{"formula": "O8Ru2TaW", "sg": "Imm2", "xc": "r²SCAN", "ΔH_f [eV/atom]": -1.99}
{"formula": "BCo2Pt6", "sg": "Fm-3m", "xc": "r²SCAN", "density [g cm⁻³]": 16.87, "decomposition energy ΔE_d (compound minus competing phases) [meV/atom]": 62, "cohesive energy [eV/atom]": 5.64, "density of states at the Fermi level [per eV per atom]": 0.54}
{"formula": "(131)-oriented NaS3Y2 surface", "sg": "C2/m", "xc": "r²SCAN", "E_vac − E_F [eV]": 2.36}
{"formula": "(110)-oriented silver orthovanadate surface", "sg": "P-43n", "xc": "r²SCAN", "surface energy γ [J m⁻²]": 0.48}
{"formula": "HfSb2", "sg": "P4/nmm", "xc": "r²SCAN+rVV10", "shear modulus [GPa]": 40, "Young's modulus E [GPa]": 106}
{"formula": "LiPd2ScSe2", "sg": "I-42d", "xc": "HSE", "calculated band gap [eV]": 0.25}
{"formula": "Hf12InPbGe4C6", "sg": "P-6", "xc": "r²SCAN", "shear modulus [GPa]": 101, "Young's modulus E [GPa]": 249}
{"formula": "FeLiO4V", "sg": "Imma", "xc": "r²SCAN+U", "shear modulus [GPa]": 49, "Young's modulus E [GPa]": 129}
{"formula": "Al27Pt9Y4", "sg": "C2/m", "xc": "r²SCAN", "total magnetic moment per atom [Bohr magnetons per atom]": 0.00}
{"formula": "Ge4SSe3", "sg": "R-3m", "xc": "r²SCAN+rVV10", "bulk elastic modulus [GPa]": 33}
{"formula": "In2Li5S6SbTe2", "sg": "P2", "xc": "r²SCAN+rVV10", "shear modulus [GPa]": 15, "Young's modulus E [GPa]": 39}
{"formula": "(010)-oriented strontium lanthanum gallate surface", "sg": "Cmcm", "xc": "r²SCAN", "surface energy γ [J m⁻²]": 0.97}